Task: estimate the GGA-PBEsol result for B1 SbY.
Answer: density of states within about 0.2 eV of the Fermi level 0.149 states/eV per atom, melting point 2183 K and mean Fermi velocity 7.388 10⁵ m/s
In the lab, SbY (Fm-3m) shows a melting point of 2580 K (NaCl type).

Q: What does r²SCAN give for high-temperature clinoenstatite (MgO$_3$Si) (+3% (001) biaxial strain)?
A: The mean in-plane stress, positive in tension is 5.563 GPa.

Q: What does LDA give for ZrTiGe2 (P-6m2)?
A: The volume is 17.9 Å³ per atom.

Q: What does HSE06@PBE give for K$_2$NbO$_6$Ta (P4mm) (uniaxial strain ∥ [100]: +1.5%, transverse dimensions constant)?
A: The calculated smallest direct gap is 4.206 eV.